orthorhombic Sr12Ag2InGa (Cmmm) by r2SCAN meta-GGA → volume 43 Å³ per atom